We ran r²SCAN on lead metatantalate (P-31m, no. 162) and found that its mean atomic volume is 14.5 Å³/atom. We ran r²SCAN on Be2OF2 (P-6m2, no. 187) and found that its mean atomic volume is 8.7 Å³/atom. We ran PBE on Hf2Nb3C3Te4 (P3m1) and found that its mean atomic volume is 20.8 Å³/atom. When Ba2IBrF2 (P4mm) is calculated with r²SCAN, the mean atomic volume is 27.8 Å³/atom. We ran r²SCAN on Mg5Cu3Al (C222, no. 21) and found that its mean atomic volume is 17.0 Å³/atom. When Li5Zn2Ge2 (P-3m1, no. 164) (spin polarization neglected) is calculated with r²SCAN, the mean atomic volume is 14.2 Å³/atom. When YFe4Al4Si4 (I4/mmm, no. 139) is calculated with r²SCAN, the mean atomic volume is 13.4 Å³/atom. When Cu2TlSb2 (I4/mmm, no. 139) is calculated with r²SCAN, the mean atomic volume is 23.0 Å³/atom. We ran r²SCAN on RbAgO2 (Cmcm, no. 63) and found that its mean atomic volume is 21.2 Å³/atom. We ran PBE on CsCaBr2Cl (Pnma, no. 62) and found that its mean atomic volume is 36.4 Å³/atom. When Zr2Ni3Si4 (Cmce) is calculated with PBE, the mean atomic volume is 13.8 Å³/atom. When MgZn3Te4 (I-42m, no. 121) is calculated with r²SCAN, the mean atomic volume is 29.8 Å³/atom. We ran r2SCAN+U on TlAgTiF7 (P21) and found that its mean atomic volume is 15.2 Å³/atom. When FGaT (P63/mmc, no. 194) is calculated with r²SCAN, the mean atomic volume is 20.6 Å³/atom. We ran r²SCAN on La2AgO4 (Cmce) and found that its mean atomic volume is 15.5 Å³/atom. When sodium tetrafluoroferrate (P21/c, no. 14) is calculated with r2SCAN+U, the mean atomic volume is 12.8 Å³/atom.